Calculated properties

Crystal	Symmetry	Case	Functional	Remark	Result
dissociation step *RuCl2(CO)3 → *RuCl2(CO)2 + *CO on H/Ru(0001) with 9.8 H atoms per nm² already on the surface	-	slab cell with a surface area of 1.02 nm²	harmonic transition-state theory on r2SCAN+rVV10//rev-vdW-DF2	the same calculation in rev-vdW-DF2 missed its lab check on clean surfaces' barriers; may be too fast, as any rise to the separated fragments isn't counted	decadic logarithm of the forward rate coefficient in s⁻¹ at 200 °C 11.4; decadic logarithm of the forward rate coefficient in s⁻¹ at 300 °C 11.6; decadic logarithm of the forward rate coefficient in s⁻¹ at 400 °C 11.7; log10 γ (reaction probability per gas-phase collision with the surface, no blocking by the layer, 300 °C) 0.0
gaseous GaMe(NHMe)⁺	-	singlet, cation of: methyl(methylamido)gallium	ωB97X-D3(BJ)	-	distance between the central Ga atom and a coordinating C atom 1.902 angstrom; Ga-N internuclear distance 1.747 angstrom; angle C-Ga-N 179 °
interstitial N inside the layer in free-standing monolayer WSi2N4	-	-	dielectric-dependent range-separated hybrid r2SCAN	the same atoms are lower as another defect; such values missed their lab check	(1+/0) donor level above the valence band 0.40 eV; donor ionization energy (1+/0) 2.86 eV; ε(+1/0) − E_vac -5.39 eV; acceptor ionization energy (0/1−) 1.41 eV; (0/1−) acceptor level below the conduction band 1.85 eV; ε(0/-1) − E_vac -4.38 eV
C2H4 adsorbed on Si/Ti-terminated C54-TiSi2(131) (axes a < b < c)	-	-	rev-vdW-DF2	this method missed its lab check on binding energies	ΔG_ads (harmonic approximation, 200 °C, 10 Pa) -0.06 eV; ΔG_ads (harmonic approximation, 300 °C, 10 Pa) 0.20 eV; ΔG_ads (harmonic approximation, 400 °C, 10 Pa) 0.47 eV
non-crystalline In–Ga–Zn oxide with [In]:[Ga]:[Zn] = 5:1:6	-	O vacancy (charge +1; the missing O was bonded to 1 In and 2 Zn; nearest metals Zn at 1.9 Å, Zn at 1.9 Å, In at 2.3 Å, Zn at 2.8 Å and Zn at 3.1 Å)	r2SCAN meta-GGA	not checked against measurements; a learned potential made the glass; it may ionize in a larger cell; this form is never the stable one in HSE06	square root of the second central moment of the full EPR spectrum due to In, Ga and H hyperfine interactions 30.9 mT; standard deviation of the complete electron paramagnetic resonance line shape from hyperfine coupling to all indium, gallium and hydrogen nuclei but the single largest contributor 22.3 mT; spin participation ratio (as a fraction of a cell of about 160 atoms) 0.093
a-Hf2Si2O5N2	-	reaction Hf-N + HF → Hf-F + H-N of one molecule with one Hf-N bond, at one 2 Å bond picked as typical, with the attacked Hf bonded to 5 O and 1 N, and the leaving N to 2 Si and 1 Hf at angles of 100° and 139° to the bond, in the product	r2SCAN+rVV10	a learned potential made the glass; other bonds change too; the molecule splits at another bond first; the attacked bond doesn't fully break	atoms-in-molecules (AIM) charge on the Hf undergoing attack 2.59 e; Bader charge on the leaving N atom -1.94 e; Bader charge q of the F from the incoming molecule -0.77 e; AIM charge on the hydrogen atom being transferred 0.47 e
B20 PtAl	P2_13	-	TASK	not checked against measurements	total Fermi surface area, summed over both spins 7.79 Å⁻²; vF (Fermi-surface average) 6.97 ×10⁵ m/s; density of states at the Fermi level 0.115 states/(eV atom)
corundum (alumina)	-	substitutional silver impurity at the aluminum site	HSE06 hybrid DFT	-	E_ZPL (electron capture, initial charge -1) 4.40 eV; E_rel (e⁻ capture at q = -1) 1.48 eV; mean phonon energy ħω for electron capture at q = -1 78 meV; Huang–Rhys factor S (lower bound, electron capture, q = -1) 19.0; classical ΔEb for nonradiative electron capture at charge -1 1.44 eV; PL peak position for radiative electron capture by the -1 charge state 2.92 eV
GaAs (F-43m) with 6.25% of the As atoms replaced by S (1.4×10²¹ cm⁻³)	-	non-SOC calculation, ordered array of neutral impurities, host at its undoped r2SCAN lattice constants	LAK on r2SCAN geometries	not checked against measurements; the Fermi level is uncertain; the sampled k-points may miss some valleys	Fermi level position above the CBM 0.801 eV
HfO2	P21/c	baddeleyite structure, axes a < b < c, β = 100°, in compression along [010], other stresses relaxed	r2SCAN meta-GGA	on a k-mesh that may miss the band edges; past the first instability in r2SCAN	calculated Eg under 10% compression 4.55 eV
gaseous FeOCl⁺	-	quintet, cation of: chlorooxoiron	ωB97M-V//ωB97X-D3(BJ)	-	electronic energy difference E(septet) − E(quintet) 0.36 eV
second transition state of F⁻ attack on the SiGe model cluster SiH(GeH3)F-GeH3 in aqueous solution (Si–Ge cleavage pathway)	-	3 further explicit waters, etchant at 1 mol/L, associative path; at this point: Si-Ge breaks	ωB97M-V/SMD//B3LYP-D4	-	bond order (Wiberg) of the Si–Ge linkage to the departing fragment 0.11; partial charge on the central Si from IAO population analysis 1.30 e; leaving-germanium IAO charge -0.39 e
Ge-doped tetragonal Hf0.5Zr0.5O2 (P42/nmc) with 6.25% of the cation sites substituted	-	in-plane lattice fixed to the polar phase's (111) plane at +1% biaxial strain, most stable orientation of this phase, one Hf15Zr15Ge2O64 special quasirandom structure	r2SCAN meta-GGA	the same calculation in r2SCAN+rVV10 missed its lab check; the tetragonal cell is distorted, and is tetragonal only on average	⟨ε^S⟩, static relative permittivity 35.6; strain-clamped static relative permittivity normal to the film, c axis at about 55° to the normal 38.9; lowest eigenvalue of the clamped static dielectric tensor 19.5; intermediate principal static κ at fixed strain 40.8; maximum principal value of the clamped static dielectric tensor (constant strain) 46.5
lone Sn adatom on a suspended 1H-MoS2 sheet, one layer thick, where the three S columns around one ring are vacant	-	-	r2SCAN+rVV10	this method missed its lab check	adsorption energy at the most stable site, relative to the isolated atom (positive = bound) 4.59 eV; saddle-point energy for permeation relative to the free atom -2.59 eV; ΔE at the most stable site vs. bulk Sn -1.20 eV; transition-state energy for passing through the sheet, relative to bulk Sn 0.80 eV; relative energy of the deepest site (zero: adatom on pristine sheet) -3.40 eV; transition-state energy for passing through the sheet, relative to an adatom on the pristine sheet -1.40 eV
germanium-I	-	platinum on a lattice site, net spin moment: 0 μB for charge 0, 1 μB for charge -1	r2SCAN meta-GGA	the spin is unsure; such values missed their lab check	emission FWHM at 0 K for hole capture in charge state -1 0.03 eV
amorphous Si3N4 with 4.3 NH2 and 4.3 NH per nm²	-	reaction N-H* + Mo(C6H6)2 → N-Mo(C6H6)(C6H6·H)*, 1.16 nm² cell, gas at 10 Pa	transition-state theory on HSE06-D3(BJ)//r2SCAN+rVV10	r2SCAN+rVV10 missed its lab check on sticking probabilities; a lower path may exist; an approximate top, which may be no true saddle; its edge-sharing tetrahedra may be unusually reactive; one patch of a glass that a learned potential made; the slab has a lower form	log k (base 10, k in s⁻¹) for the surface reaction from the adsorbed state at 250 °C -6.0
dimerized 2×1 (100) surface of Si0.5Ge0.5 with one hydrogen atom chemisorbed on each dimer atom	-	band of the bend of SiH bonded to two Ge and Si (2 modes per cell) at the reacting site before the step Si-H* + MoO2Cl2 → Si-MoO2Cl* + HCl, 1.2 nm² per periodic cell	DFT (PBEsol)	not checked against measurements; one random arrangement of the alloy; rough, from few k-points	in-plane IR intensity per cell (x + y) 670 km/mol
HCl/hydroxylated In2O3(111) (bixbyite, 4.5 HCl per nm² adsorbed on a surface with 3.4 bridging OH per nm²)	-	1.78 nm² slab cell	RPBE//r2SCAN+rVV10	a rebuilt layer, which a real surface needn't reach	vacuum level offset between the modified and unmodified surfaces (modified minus unmodified), referenced to the bulk-like region of the slab 2.09 eV
the gas-phase dissociation ZrI⁺ → Zr + I⁺	-	-	ωB97M-V//ωB97X-D3(BJ)	not checked against measurements; includes a large, rough spin-orbit shift; an atom's spin-orbit lowering may be too small	energy change on dissociation at 0 K 6.98 eV
scandium-doped ZrO2, monoclinic P21/c polymorph, 6.25% cation-site substitution, 1.56% of O sites vacant as compensation	-	in-plane lattice fixed to the polar phase's (111) plane at +2% biaxial strain, most stable orientation of this phase, one Zr30Sc2O63 special quasirandom structure	r2SCAN+rVV10	-	mass density 5.858 g/cc; effective frequency of the polar phonons 339 cm⁻¹
diamond cubic silicon	Fd-3m	gallium on a lattice site neighboring an iron interstitial, charge 0, spin 3/2, about C3v symmetry, nucleus: Si with 3 Si at 2.35 to 2.39 Å, 1 Ga at 2.44 Å and 1 Fe at 2.69 Å, 2.69 Å from the atom with the most spin, mean of 3 alike	HSE06 hybrid DFT	-	net spin within the atom's Voronoi cell 0.015 electrons; s-orbital spin population in the atom's PAW sphere 0.003 electrons; p-projected spin magnetization within the atom's PAW sphere 0.005 electrons; integrated d spin density inside the atomic PAW sphere 0.001 electrons
amorphous Ga2O3	-	O atom (bonded to 3 Ga; 2.93 Å from the defect) at interstitial H (charge +1; as a hydroxyl; nearest metals Ga at 2.3 Å, Ga at 2.6 Å, Ga at 2.7 Å, Ga at 2.8 Å and Ga at 2.9 Å)	LAK on r2SCAN geometries	such values missed their lab check; a learned potential made the glass; includes a lasting rearrangement of the glass; the sign means little, as η is near 1	¹⁷O quadrupolar coupling constant C_Q -4.83 MHz
dissociative electron attachment to gas-phase InCl3(THF) yielding Cl⁻ and InCl2(THF)	-	thf: tetrahydrofuran	B2GP-PLYP-D3(BJ)//ωB97X-D3(BJ)	not checked against measurements	minimum energy thermochemically required for the reaction at 0 K 0.45 eV
BaRu2P2	I4/mmm	DFT-r2SCAN optimised crystal structure	PBEsol + Boltzmann transport with a constant mean free path	the same calculation in r2SCAN missed its lab check	ordinary RH (B ∥ a, B → 0, 295 K) 4.63 ×10⁻¹⁰ m³/C; ordinary Hall resistivity per unit field ρH/B at 295 K for weak B along c (negative for electron-like conduction) -2.94 ×10⁻¹⁰ m³/C; directionally averaged low-field Hall coefficient R0 at T = 295 K 2.11 ×10⁻¹⁰ m³/C
gas-phase ion-pair formation e⁻ + Co(NMe2) → Co⁺ + NMe2⁻ + e⁻	-	-	CCSD(T)//ωB97X-D3(BJ)	not checked against measurements; a ground state's spin is unsure	minimum energy thermochemically required for the reaction at 0 K 9.51 eV
breakup of the free negative ion CoF2Cl⁻ into CoFCl⁻ and F fragments	-	-	ωB97M-V//ωB97X-D3(BJ)	not checked against measurements	energy change on dissociation at 0 K 4.70 eV
aqueous cleavage of the Si-N bond of Si(NH2)3-NH2 (a cluster model of silicon nitride) by NH2OH (by its O)	-	extra explicit waters: 3, etchant: 1 M, mechanism: associative	ωB97M-V/SMD//B3LYP-D4	this method missed its lab check	ΔE_elec of the reactant complex vs. separated reactants -48.2 kJ mol⁻¹; ΔE_elec of TS1 (Si-O formation) vs. separated reactants 8.2 kJ mol⁻¹; adduct-intermediate electronic energy measured from the reactants at infinite separation -65.7 kJ mol⁻¹; electronic energy change from the isolated reactants to transition state 2 (Si-N bond dissociation) -46.0 kJ mol⁻¹; ΔEel(separated reactants → product complex) -111.4 kJ mol⁻¹
a-In-Ga-O (cation ratio In:Ga = 3:1)	-	O vacancy (charge +1; the missing O was bonded to 1 In and 2 Ga; nearest metals Ga at 1.7 Å, In at 2.1 Å, Ga at 2.4 Å, Ga at 2.7 Å and Ga at 3.5 Å)	HSE06 on r2SCAN geometries	not checked against measurements; a learned potential made the glass; this form is never the stable one in HSE06	square root of the second central moment of the full EPR spectrum due to In, Ga and H hyperfine interactions 146.8 mT; standard deviation of the complete electron paramagnetic resonance line shape from hyperfine coupling to all indium, gallium and hydrogen nuclei but the single largest contributor 50.1 mT; spin participation ratio (as a fraction of a cell of about 180 atoms) 0.042
non-crystalline In–Ga–Zn oxide with [In]:[Ga]:[Zn] = 2:1:2	-	Ga atom (with a share of the trapped electrons; neighbours O at 1.88, 1.90 and 1.96 Å; nearest metal In at 2.73 Å; 1.24 Å from the defect) at an O vacancy (charge 0; the missing O was bonded to 1 In and 2 Ga; nearest metals Ga at 1.2 Å, In at 1.9 Å, Ga at 2.1 Å, Ga at 3.3 Å and Zn at 3.4 Å)	r2SCAN ΔSCF	not checked against measurements; a learned potential made the glass; it may ionize in a larger cell	Ga 2p core-level binding energy shift relative to the Ga average in the defect-free film -0.92 eV
H2 on H-precovered Rh(111) (13.9 H/nm²)	-	slab cell with a surface area of 1.01 nm²	rev-vdW-DF2	this method missed its lab check on clean surfaces	adsorption energy, with more negative values meaning stronger binding -0.19 eV
Ge-doped tetragonal ZrO2 (P42/nmc) with 6.25% of the cation sites substituted	-	fully relaxed Zr30Ge2O64 supercell, one special quasi-random structure	DFT (PBEsol)	not checked against measurements	mean electronic dielectric constant 5.52
Si36N22C28H54 model of a-SiCN:H at 39 at% H	-	reaction Si-C + H2 → Si-H + H-C of one molecule with one Si-C bond, product geometry, one site chosen for a low TS energy (before reaction: bond length 1.95 Å, Si under attack bound to 2 N and 2 C, departing C bound to 1 H and 3 Si at 85°, 108° and 122° from the bond)	r2SCAN+rVV10	the glass is a bond-switching model	Si(attacked)–C(leaving) distance 3.30 angstrom; Si···H separation of the attacked centre and the guest molecule's attacking atom 1.47 angstrom; distance between the attacking H of the molecule and the transferred H 1.93 angstrom; internuclear distance r from the migrating H to the leaving-group C 1.09 angstrom